Calculated properties

## rhombohedral Ta3Nb3Co7 (R3m), substitutional W on the Ta site (W_Ta) (16-fold site), 1 of 12 replaced
rev-vdW-DF2 results
remark: doubtful: it includes the strain energy of another functional's geometry
substitution energy: 0.58 eV

## Ga3NP2 (Imm2), (010) surface, 5.5 Å film
PBEsol results
ionization energy: 5.54 eV

## tetragonal TlCuMnSe2 (I-4m2)
PBEsol results
remark: not the ground state; doubtful: the moment doesn't fit the electron count, so bands are partly filled on this k-mesh
largest spin moment on one atom: 3.991 μB

## BaSr2Zn (P4mm), (110) surface, 8.5 Å film
HSE06 results
calculated band gap: 0.00 eV

## tetragonal trinickel silicide (Ni3Si) (I4/mmm), (100)-oriented surface, d_slab = 7.0 Å
TASK results
density of states within about 0.2 eV of the Fermi level: 0.927 states/eV per atom

## monoclinic rubidium hydrosulfide (RbHS) (P2_1/m), (010)-oriented surface, d_slab = 10.1 Å
HSE06 results
ionization energy: 5.33 eV

## orthorhombic ordered Ga0.2Al0.8P0.8As0.2 (Imm2)
SevenNet-0 (machine-learned potential) results
formation energy: -0.59 eV/atom

## wurtzite boron phosphide (P6_3mc), substitutional Sn on the B site (Sn_B), x_Sn = 6.25%
PBEsol results
calculated widest gap near the Fermi level: 0.600 eV
calculated gap between filled and empty levels: 0.000 eV
measured: undoped BP (zincblende, F-43m): band gap = 2.1 eV (300 K)

## rhombohedral ordered Hf0.5Ti0.5C (R3m), substitutional N on the C site (N_C) (site 8 of 8), x_N = 12.5%
r²SCAN results
density of states within about 0.4 eV of the Fermi level: 0.161 states/eV per atom

## orthorhombic Pt5NiAs (Pmmm), substitutional P on the As site (P_As), 1 of 4 replaced
optPBE-vdW results
remark: doubtful: it includes the strain energy of another functional's geometry
substitution energy: -0.51 eV

## monoclinic Ca3Ta3WN7Cl (Cm), short dopant–dopant distance
PBEsol results
density of states within about 0.4 eV of the Fermi level: 0.346 states/eV per atom

## trigonal Ni4Ag3In3 (P-3m1)
TM results
density of states within about 0.4 eV of the Fermi level: 0.587 states/eV per atom

## rhombohedral Pb2Si4CGe5 (R3)
PBEsol results
volume: 20.6 Å³/atom

## HfTiRu (Cmcm)
MS0 results
density of states within about 0.4 eV of the Fermi level: 0.943 states/eV per atom

## tetragonal Co4Pt5Zn(110) surface (P4/mmm), d_slab = 5.7 Å
HSE06 results
remark: doubtful: it includes the strain energy of another functional's geometry
surface energy: 1.82 J/m2

## rhombohedral NaZrS2 (R-3m)
r²SCAN-L results
remark: doubtful: it includes the strain energy of another functional's geometry
formation energy: -1.70 eV/atom

## monoclinic ScZr5N6 (C2/m), substitutional Hf on the Zr site (Hf_Zr) (site 3 of 3), 1 of 15 replaced
HSE06 results
density of states within about 0.4 eV of the Fermi level: 0.251 states/eV per atom

## cubic NbWCrMn (F-43m), neutral Mn vacancy (V_Mn), 32 atoms per supercell
r²SCAN results
density of states within about 0.4 eV of the Fermi level: 0.465 states/eV per atom

## Sn2S3Se (C2/m), sheet, 2 layers
r²SCAN results
ionization energy: 6.54 eV

## rhombohedral CuAlF6 (R-3)
HSE06 results
calculated band gap: 3.65 eV

## orthorhombic Sr2Rh3Sb4 (Fmmm)
PBEsol results
formation energy: -0.63 eV/atom

## tetragonal YFePdSi2(100) surface (I-4m2), d_slab = 5.9 Å
PBEsol+SOC results
remark: doubtful
net magnetic moment: 0.11 μB/atom

## tetragonal Ir2Ni3Cu3Al8 (P4mm), neutral Ir vacancy (V_Ir) (8-fold site), 32 atoms per supercell
r²SCAN results
mean outward shift of the defect site's first shell of neighbours: -0.100 Å
largest shift of a host atom: 0.140 Å

## orthorhombic Hf3TiIn(001) surface (Cmcm), d_slab = 6.5 Å
HSE06 results
work function: 3.92 eV

## tetragonal Mg4CuO5(110) surface (I4/mmm), d_slab = 4.2 Å
PBEsol results
remark: doubtful
surface energy: 0.89 J/m2

## orthorhombic SrPbGe (Pnma)
PBEsol results
density of states within about 0.4 eV of the Fermi level: 0.544 states/eV per atom

## tetragonal MoNiCu2(110) surface (P4mm), d_slab = 7.3 Å
PBEsol results
work function: 4.54 eV

## ordered Sb2S0.5Te2.5, 2D form
HISS results
remark: doubtful
ionization energy: 5.26 eV

## LaFAt2 (R3m), sheet, 1 layer
rVV10 results
calculated band gap: 2.01 eV

## Au5Cu6Zn (Immm)
r²SCAN results
lattice constant a: 3.932 Å
lattice constant b: 7.312 Å
lattice constant c: 11.89 Å

## triclinic VP2O7 (P1), neutral vanadium-on-P antisite defect, 40 atoms per supercell
r²SCAN results
calculated gap between filled and empty levels: 0.900 eV

## triclinic Ba2Se3(001) surface (P-1), d_slab = 6.5 Å
PBEsol results
surface energy: 0.28 J/m2